Calculated properties

compound  case  theory  remark  peak total electron-impact ionisation cross-section [Å²]  E(σ_max) for electron-impact ionization [eV]
gaseous SnH2Ph  name: dihydrido(phenyl)tin  binary-encounter-Bethe (BEB) theory on Hartree-Fock orbitals with an ωB97M-V threshold  not checked against measurements  17.2  68
gaseous FeBr(CO)4  name: bromotetracarbonyliron  binary-encounter-Bethe (BEB) theory on Hartree-Fock orbitals with an ωB97M-V threshold  not checked against measurements; Hartree-Fock's electronic state may differ from DFT's  16.0  92
gaseous BMe2(iPr)  name: isopropyldimethylborane  binary-encounter-Bethe (BEB) theory on Hartree-Fock orbitals with an ωB97M-V threshold  not checked against measurements  16.0  74
gaseous LaCl3(OH2)  name: aquatrichlorolanthanum  binary-encounter-Bethe (BEB) theory on Hartree-Fock orbitals with an ωB97M-V threshold  not checked against measurements; Hartree-Fock's electronic state may differ from DFT's  16.6  71
gaseous Ir(CO)2  name: dicarbonyliridium  binary-encounter-Bethe (BEB) theory on Hartree-Fock orbitals with an ωB97M-V threshold  not checked against measurements; Hartree-Fock's electronic state may differ from DFT's  11.1  84
gaseous B(OiPr)  name: isopropoxoboron  binary-encounter-Bethe (BEB) theory on Hartree-Fock orbitals with an ωB97M-V threshold  not checked against measurements  10.6  78
gaseous GaH3(OMe2)  name: (dimethyl ether)trihydridogallium  binary-encounter-Bethe (BEB) theory on Hartree-Fock orbitals with an ωB97M-V threshold  not checked against measurements  11.3  77
gaseous GeCl3(NiPr2)  name: trichloro(diisopropylamino)germane  binary-encounter-Bethe (BEB) theory on Hartree-Fock orbitals with an ωB97M-V threshold  not checked against measurements  28.8  75
gaseous Ir(Me-amd)(C2H4)  name: (N,N'-dimethylacetamidinato)(ethylene)iridium  binary-encounter-Bethe (BEB) theory on Hartree-Fock orbitals with an ωB97M-V threshold  not checked against measurements; Hartree-Fock's electronic state may differ from DFT's  27.0  74
gaseous SiCl2(NEt2)  name: dichloro(diethylamido)silicon  binary-encounter-Bethe (BEB) theory on Hartree-Fock orbitals with an ωB97M-V threshold  not checked against measurements  21.2  74
gaseous AuMe(CO)  name: carbonyl(methyl)gold  binary-encounter-Bethe (BEB) theory on Hartree-Fock orbitals with an ωB97M-V threshold  not checked against measurements; Hartree-Fock's electronic state may differ from DFT's  11.1  82
gaseous RhMe(CO)2  name: dicarbonyl(methyl)rhodium  binary-encounter-Bethe (BEB) theory on Hartree-Fock orbitals with an ωB97M-V threshold  not checked against measurements; Hartree-Fock's electronic state may differ from DFT's  13.7  86
gaseous GeH2Et  name: ethyldihydridogermanium  binary-encounter-Bethe (BEB) theory on Hartree-Fock orbitals with an ωB97M-V threshold  not checked against measurements  10.0  65
gaseous Ga(MeCp)  name: (methylcyclopentadienyl)gallium  binary-encounter-Bethe (BEB) theory on Hartree-Fock orbitals with an ωB97M-V threshold  not checked against measurements  16.8  70
gaseous CoO(OH)2  name: dihydroxooxocobalt  binary-encounter-Bethe (BEB) theory on Hartree-Fock orbitals with an ωB97M-V threshold  not checked against measurements; its ionization threshold is unsure; Hartree-Fock's electronic state may differ from DFT's  7.18  106
gaseous CoI3  name: cobalt triiodide  binary-encounter-Bethe (BEB) theory on Hartree-Fock orbitals with an ωB97M-V threshold  not checked against measurements; Hartree-Fock's electronic state may differ from DFT's  17.3  58